{"formula": "NbW₃(010) surface", "sg": "Cmmm", "case": "slab thickness = 9.0 Å", "xc": "revPBE", "remark": "doubtful", "density of states N(E) averaged over approximately EF ± 0.2 eV [states/eV per atom]": 0.668}
{"formula": "PdAuIn₄Sb₄(010) surface", "sg": "C222", "case": "slab thickness = 17.7 Å", "xc": "DFT-LDA", "density of states N(E) averaged over approximately EF ± 0.2 eV [states/eV per atom]": 0.436}
{"formula": "WMoC2", "sg": "P-6m2", "xc": "DFT (PBEsol)", "density of states N(E) averaged over approximately EF ± 0.2 eV [states/eV per atom]": 0.182, "Fermi velocity averaged over the Fermi surface [10⁵ m/s]": 5.432}
{"formula": "MnCo(112̄0) surface", "sg": "P6̄m2", "case": "slab thickness = 3.7 Å", "xc": "WC", "remark": "doubtful", "density of states N(E) averaged over approximately EF ± 0.2 eV [states/eV per atom]": 2.314}
{"formula": "Th₂SiGe", "case": "(010)-cut slab, ≈12-Å-thick layer, indices in the ordered crystal's lattice basis", "xc": "r2SCAN meta-GGA", "density of states N(E) averaged over approximately EF ± 0.2 eV [states/eV per atom]": 0.762}
{"formula": "MnP-type PtSi(100) surface", "case": "slab thickness = 5.6 Å", "xc": "DFT (PBE)", "density of states N(E) averaged over approximately EF ± 0.2 eV [states/eV per atom]": 0.551}
{"formula": "Li₂Ag(112̄0) surface", "sg": "R3m", "case": "slab thickness = 7.4 Å", "xc": "DFT (PBEsol)", "density of states N(E) averaged over approximately EF ± 0.2 eV [states/eV per atom]": 0.438}
{"formula": "MoVS₄", "sg": "Pmmn", "case": "two-dimensional (2D) nanosheet, number of layers: 1", "xc": "PBE+D3(BJ)", "density of states N(E) averaged over approximately EF ± 0.2 eV [states/eV per atom]": 0.539}
{"formula": "TaNiSi(110) surface", "sg": "F4̄3m", "case": "slab thickness = 9.9 Å", "xc": "DFT (PBE)", "density of states N(E) averaged over approximately EF ± 0.2 eV [states/eV per atom]": 0.387}
{"formula": "NiAg₃(110) surface", "sg": "P4/mmm", "case": "slab thickness = 8.0 Å", "xc": "DFT (PBEsol)", "remark": "doubtful", "density of states N(E) averaged over approximately EF ± 0.2 eV [states/eV per atom]": 0.630}
{"formula": "C54 TiGe₂", "sg": "Fddd", "xc": "PBE+rVV10L", "density of states N(E) averaged over approximately EF ± 0.2 eV [states/eV per atom]": 0.356}
{"formula": "HfSnSe4", "sg": "I41/a", "case": "(001) surface, 13.7 Å film", "xc": "DFT-LDA", "density of states N(E) averaged over approximately EF ± 0.2 eV [states/eV per atom]": 0.256}
{"formula": "WGeSi", "case": "(001)-cut slab, ~12 Å thick ({110} of the parent tetragonal lattice), outermost Ge replaced by Hf", "xc": "DFT (PBE)", "density of states N(E) averaged over approximately EF ± 0.2 eV [states/eV per atom]": 0.913}
{"formula": "Co₂GaAl(110) surface", "sg": "P4/mmm", "case": "slab thickness = 4.1 Å", "xc": "DFT-LDA", "density of states N(E) averaged over approximately EF ± 0.2 eV [states/eV per atom]": 1.503}
{"formula": "Nb₂CS₂", "sg": "R3̄m", "case": "two-dimensional (2D) nanosheet, 2-layer-thick film", "xc": "DFT-LDA", "density of states N(E) averaged over approximately EF ± 0.2 eV [states/eV per atom]": 0.324}
{"formula": "AuCu₃(112̄0) surface", "sg": "R3̄m", "case": "slab thickness = 5.4 Å", "xc": "DFT (PBEsol)", "remark": "doubtful: the k-mesh, or the interpolation on it, may be too coarse", "density of states N(E) averaged over approximately EF ± 0.2 eV [states/eV per atom]": 0.332}
{"formula": "CsCl-type ZrOs(110) surface", "case": "slab thickness = 7.0 Å", "xc": "DFT (PBE)", "density of states N(E) averaged over approximately EF ± 0.2 eV [states/eV per atom]": 0.953}
{"formula": "Ti₂NbN₃(110) surface", "sg": "I4/mmm", "case": "slab thickness = 8.6 Å", "xc": "DFT (PBEsol)", "density of states N(E) averaged over approximately EF ± 0.2 eV [states/eV per atom]": 0.478}
{"formula": "6R-TaSe2", "sg": "R3m", "case": "sheet, 2 layers", "xc": "r2SCAN meta-GGA", "density of states N(E) averaged over approximately EF ± 0.2 eV [states/eV per atom]": 0.649}
{"formula": "OsRuB₄(110) surface", "sg": "Pmm2", "case": "slab thickness = 4.9 Å", "xc": "DFT (PBEsol)", "density of states N(E) averaged over approximately EF ± 0.2 eV [states/eV per atom]": 0.390}
{"formula": "fcc Rh(111) surface", "case": "slab thickness = 10.9 Å", "xc": "PW91", "density of states N(E) averaged over approximately EF ± 0.2 eV [states/eV per atom]": 1.666}
{"formula": "4H-Ag(0001) surface", "sg": "P6₃/mmc", "case": "slab thickness = 4.7 Å", "xc": "LDA (VWN)", "remark": "doubtful", "density of states N(E) averaged over approximately EF ± 0.2 eV [states/eV per atom]": 0.298}
{"formula": "TaMo", "case": "(010) film, about 14 Å thick ({110} on the underlying cubic axes), with Nb for the outermost Ta", "xc": "DFT (PBEsol)", "density of states N(E) averaged over approximately EF ± 0.2 eV [states/eV per atom]": 0.766}
{"formula": "ZrTi₂(112̄0) surface", "sg": "P6̄m2", "case": "slab thickness = 9.4 Å", "xc": "r2SCAN meta-GGA", "density of states N(E) averaged over approximately EF ± 0.2 eV [states/eV per atom]": 1.508}